crystal & space group & system & functional & result \\
\hline
SrLaTi2O5N & Pc & - & r2SCAN & magnetic moment per atom 0.00 μB/atom \\
BiHf2Ir2PdSb2Sc & Imm2 & - & r2SCAN & enthalpy of formation -0.95 eV/atom \\
GeTe2Tl (110) & Pbam & - & r²SCAN+rVV10 & surface energy 0.21 J m-2 \\
Sc3Cu3Sb4 & I-43d & - & r²SCAN, of the electrons alone, at long wavelengths & birefringence δ 0.000; index of refraction 5.440 \\
Cu2BeGeS4 & I-4 & temperature: 300, grain: 20, mass of: Cu, mass: 6.9 & Boltzmann equation in PET-MAD, on a structure that the potential relaxed and DFT didn't, with Cu's mass set to 6.9 & wave-like tunneling fraction of κ_L at 300 K from the Boltzmann transport equation with a machine learning potential and one element's atomic mass altered 0.00 %; relative contribution of four-phonon processes to the scattering of heat-carrying modes at 300 K, from the Boltzmann transport equation with a machine-learned potential and one element's atomic mass modified 10.0 %; phonon mean free path at 50% cumulative lattice thermal conductivity at 300 K (BTE, machine-learning potential, one element's mass changed) 223.2 nm; a-axis lattice thermal conductivity at 300 K (BTE, machine-learned potential, atomic mass of one element modified) 27.97 W/mK; BTE-calculated LTC along the b axis at 300 K using a machine-learned force field with one element assigned a different mass 27.97 W/mK; c-axis lattice thermal conductivity κ_l at T = 300 K from Boltzmann transport with a machine-learning force field (MLFF) and a modified mass for one atomic species 26.76 W/mK \\
Nb3Sn2Ta3 & Amm2 & - & r2SCAN & G 58 GPa; Young's modulus E 156 GPa \\
Rb2SnTe4 (11-1) & P2_1/c & - & r²SCAN+rVV10 & surface energy 0.15 J m-2 \\
Au3Hg & Pm-3m & - & r2SCAN & charge-current spin polarization P_j (majority spin positive) 0.00 %; ω_p,min over all directions 8.30 eV; plasma frequency maximized over polarization directions 8.30 eV; ρ_0λ 9.4 10⁻¹⁶ Ω m²; best-axis ρλ product 9.4 10⁻¹⁶ Ω m²; highest ρλ among the transport axes 9.4 10⁻¹⁶ Ω m² \\
SrCu4Zn2 & Pnma & - & a learned potential, quasi-harmonic to first order, on a structure that the potential relaxed and DFT didn't & direction-averaged linear CTE at 300 K (MLIP) 20.5 ppm/°C; Grüneisen γ (300 K, ML potential) 1.83; thermal pressure coefficient αK_T at 300 K (MLIP) 4.54 MPa/K; axial thermal expansivity along a at T = 300 K using a machine-learned force field 24.3 ppm/°C; MLIP-predicted axial thermal expansion coefficient α_b at 300 K 18.2 ppm/°C; α_c (300 K, MLIP) 18.9 ppm/°C \\
AuNi4Sb4SnY5 & I-4 & - & r2SCAN & bulk elastic modulus 94 GPa \\
GeNiS & Pmn2_1 & - & r²SCAN+rVV10 & volume per atom 15.0 Å³ per atom \\
TbReCo & Cmcm & (110) surface & r2SCAN & vacuum work function 2.92 eV \\